DFT results

| formula | case | functional | remark | result |
|---|---|---|---|---|
| freestanding (111)-oriented monoclinic HfO₂ (P21/c) thin film with a thickness of 5 cation layers | 4 O_ads (peroxide)/49 Å² on each face | r2SCAN+rVV10 | not checked against measurements | average net cation charge from Bader analysis in cation layer 1 from the surface, mean of both surfaces 2.64 e; average net cation charge from Bader analysis in cation layer 2 from the surface, mean of both surfaces 2.65 e; average net cation charge from Bader analysis in cation layer 3 from the surface, mean of both surfaces 2.66 e |
| T-phase (P42/nmc) Hf₀.₅Zr₀.₅O₂ (100) film with 8 layers of metal ions and vacuum on both sides | (hkl) in the 3.6 × 3.6 × 5.2 Å cell setting, Hf/Zr ordered in alternate planes, 2×1 in-plane supercell, no adsorbates | r2SCAN+rVV10 | not checked against measurements; it may have no barrier to the lower form; only metastable | layer-averaged cation Bader charge (cation layer 1, numbered from the side with the higher vacuum level) 2.57 e; layer-averaged cation Bader charge (cation layer 2, numbered from the side with the higher vacuum level) 2.65 e; layer-averaged cation Bader charge (cation layer 3, numbered from the side with the higher vacuum level) 2.67 e; layer-averaged cation Bader charge (cation layer 4, numbered from the side with the higher vacuum level) 2.68 e; layer-averaged cation Bader charge (cation layer 5, numbered from the side with the higher vacuum level) 2.68 e; layer-averaged cation Bader charge (cation layer 6, numbered from the side with the higher vacuum level) 2.68 e |
| vacuum-separated ZrO₂ (101) slab containing 8 cation planes and constructed from the non-centrosymmetric orthorhombic structure (space group Pca2_1) | polar c axis, -1.5% in-plane biaxial strain, unpassivated, face labels refer to the polarization before relaxation | r2SCAN+rVV10 | not checked against measurements; the film left that phase as it relaxed, and what it became depends on the search | ⟨q_Bader⟩ of cations in cation layer 1 (numbered from the surface that P points to) 2.60 e; ⟨q_Bader⟩ of cations in cation layer 2 (numbered from the surface that P points to) 2.65 e; ⟨q_Bader⟩ of cations in cation layer 3 (numbered from the surface that P points to) 2.69 e; ⟨q_Bader⟩ of cations in cation layer 4 (numbered from the surface that P points to) 2.68 e; ⟨q_Bader⟩ of cations in cation layer 5 (numbered from the surface that P points to) 2.68 e; ⟨q_Bader⟩ of cations in cation layer 6 (numbered from the surface that P points to) 2.69 e |